Computed values

| Crystal | Symmetry | System | Method | Result |
|---|---|---|---|---|
| cuprite cuprous oxide | - | +1.5% biaxial (001) strain at constant perpendicular cell length | PET-OMat-S (machine-learned potential) | strain energy 3.675 meV atom⁻¹; mean in-plane stress (negative in compression) 3.010 GPa |
| rutile (titanium dioxide) | - | uniaxial [001] strain of +2% | revPBE | strain energy 4.627 meV atom⁻¹; σ_uniaxial (tensile > 0) 6.767 GPa |
| BiSb3Te6 | #160 | +1.5% biaxial (0001) strain at constant perpendicular cell length | PBE+D3(BJ) | strain energy 4.356 meV atom⁻¹; mean in-plane stress (negative in compression) 1.406 GPa |
| delta-GaSe | P63mc | -1.2% biaxial strain in the (0001) plane | CHGNet 0.3.0+D3(BJ) (machine-learned potential) | strain energy 1.377 meV atom⁻¹; mean in-plane stress (negative in compression) -0.834 GPa |
| MnP-type vanadium arsenide | #62 | biaxially strained by +3% in the (010) plane | MACE-MPA-0 (machine-learned potential) | strain energy 20.77 meV atom⁻¹; mean in-plane stress (negative in compression) 6.827 GPa |
| In2YAl3N6 | Cm | -0.5% biaxial strain in the (001) plane | PET-OMat-S (machine-learned potential) | strain energy 0.533 meV atom⁻¹; mean in-plane stress (negative in compression) -1.274 GPa |
| hafnium silicate | #4 | -3% biaxial (001) strain at constant perpendicular cell length | MACE-MPA-0 (machine-learned potential) | strain energy 1.809 meV atom⁻¹; mean in-plane stress (negative in compression) -0.681 GPa |
| CdI2-type magnesium bromide | - | biaxially strained by -1% in the (0001) plane | PET-MAD-S 1.6+D3(BJ) (machine-learned potential) | strain energy 1.123 meV atom⁻¹; mean in-plane stress (negative in compression) -0.710 GPa |